crystal; space group; case; functional; remark; result; experiment
V2MnCo; P4/mmm, #123; (110) surface plane, film 8.1 angstroms in thickness; r²SCAN; doubtful; net magnetic moment 0.2 μB/atom; -
YNbMo4; F-43m; neutral Y-on-Nb antisite, 24-atom cell, from the pure elements; PET-OMat-S (machine-learned potential); -; formation energy 0.3 eV; -
CuPt-ordered GaP0.5As0.5; -; (11-20) surface plane, film 5.9 angstroms in thickness; HSE06@PBE; -; theoretical smallest direct gap 1.208 eV; GaP0.5As0.5 (alloy, F-43m): smallest direct gap 2.04 eV (polycrystal, 1e+17 carriers per cm³, 300 K, electroreflectance)
1T-SnSe2; -; -; PBE+D3(BJ); -; hole mass (harmonic mean over directions) 0.507 m_e; -
o-HfO2; Pca2_1, #29; -; HSEsol; -; "theoretical widest gap near the Fermi level 6.006 eV; theoretical gap between filled and empty levels 6.006 eV"; HfO2 (phase not stated): band gap 6.0 eV (gate oxide)
SnSi3Ge2C2; Cm; -; GGA-PBEsol; -; theoretical band gap 0.0 eV; -
LaYTa2O8; C2, #5; neutral V_O (site 4 of 4), 24-site supercell; HSE06@PBE; -; "theoretical widest gap near the Fermi level 3.611 eV; theoretical gap between filled and empty levels 2.158 eV"; -
ThGe2; -; (001) film, thickness t ≈ 10 Å; HSEsol; doubtful: this k-mesh is coarse for a metal; work function 3.6 eV; -
Si3GeSn2; P3m1, #156; (11-20) surface plane, H-passivated thin film, t = 4.2 Å; GGA-PBE; -; ionization energy 5.1 eV; -
SnSi5C6; P3m1, #156; neutral Si_C (site 5 of 6), 48-site supercell; HSE06@PBE; -; "theoretical widest gap near the Fermi level 1.049 eV; theoretical gap between filled and empty levels 1.049 eV"; -
SrMg3; P63/mmc; -; LDA; -; energy of mixing from Sr and Mg in the P63/mmc structure -54.49 meV/atom; -
wurtzite CdS; -; (10-10) surface plane, film 14.6 angstroms in thickness; GGA-PBE; -; ionization energy 5.9 eV; CdS (P63mc): ionisation energy 7.21 eV
Cu3AgBr4; P-43m; -; GGA-PBEsol; -; mean electron effective mass 0.11 m_e; -
ScSbSe2Te; R3m, #160; sheet, 3 ML; HSEsol; -; theoretical band gap 0.0 eV; -
Sb4SeS5; -; sheet; GGA-PBE; -; "mean distance to the nearest neighbour 2.731 Å; height between the outermost atoms 6.683 Å; lattice constant a 3.945 Å; lattice constant b 6.835 Å; mean distance from Se to its 3 nearest neighbours 2.967 Å; mean distance from S to its 3 nearest neighbours 2.732 Å"; -
Ba3ZrTi2O9; Cmm2; neutral O vacancy (next to 1 Ti and 1 Zr), 30-atom cell; GGA-PBEsol; doubtful: the moment doesn't fit the electron count, so bands are partly filled on this k-mesh; "net spin moment of the cell 1.105 μB; largest spin moment on one atom 0.171 μB"; -
CaC2-type BaO2; -; (001) surface plane, film 13.7 angstroms in thickness; HSE06@PBE; -; theoretical band gap 4.0 eV; -
ordered Sn0.5Si2.5N4; Pm, #6; -; r²SCAN; -; "lattice constant a 7.716 Å; lattice constant b 2.985 Å; lattice constant c 7.855 Å; β of the conventional cell 119.0 °"; -
wurtzite AlP; P63mc; (10-10) surface, 13.4 Å film; LDA; -; ionization energy 5.8 eV; -
ZnSnSb2; I-42d, #122; (110) surface plane, film 8.9 angstroms in thickness; rev-vdW-DF2; -; ionization energy 4.6 eV; -
ordered CdTe0.5S0.5; P-4m2, #115; neutral S_Te, 32-atom host supercell, chemical potentials taken from the elemental phases; LDA; doubtful: it includes the strain energy of another functional's geometry; formation energy -0.7 eV; -
Nb2O5; Pmmn; -; GGA-PBEsol; -; "lattice constant a 3.807 Å; lattice constant b 12.82 Å; lattice constant c 3.966 Å; density 4.560 g/cm³; mean distance to the nearest neighbour 1.843 Å; shortest distance between two atoms 1.761 Å"; Nb2O5 (monoclinic): density 4.6 g/cm³
TaNbAsP; Imm2; (010) surface, 5.1 Å film; PET-OMat-S (machine-learned potential); -; surface energy 2.4 J/m2; -
YScIn4Al2N8; Fmm2, #42; -; r²SCAN; doubtful: the cell and its end members may not have kept one structure; energy of mixing from ScIn2AlN4 and YIn2AlN4 in the Pmm2 structure 3.008 meV/atom; -